| Crystal | Functional | Remark | Result |
|---|---|---|---|
| α-V3S (110)/hexagonal Dy (10-10) | r2SCAN+rVV10 | - | separation work 2.69 J m-2; shortest film–substrate distance 2.65 angstrom; CPD 0.268 eV |
| Im-3m Ta(110) on R-3m La2GeI2(0001) | r2SCAN+rVV10 | this method failed a lab check: work of separation | separation work 0.478 J m-2 |
| Al0.1875Ga0.8125As0.75P0.25/AlxGa1−xAs (x = 0.25) heterojunction on a (001) GaAs substrate | HSE06 + spin-orbit coupling | - | ΔEc (Al0.25Ga0.75As relative to Al0.1875Ga0.8125As0.75P0.25) -0.0736 eV; ΔEv (Al0.1875Ga0.8125As0.75P0.25 relative to Al0.25Ga0.75As) -0.0344 eV; calculated energy gap of Al0.1875Ga0.8125As0.75P0.25 1.73 eV; calculated energy gap of Al0.25Ga0.75As 1.62 eV |
| Pa-3 SrN2O6(110) on F-43m ZnS(110), fit 2 | r2SCAN+rVV10 with HSE06 band edges | - | ΔEv (SrN2O6 relative to ZnS) -2.89 eV; ΔEc (SrN2O6 relative to ZnS) -0.513 eV |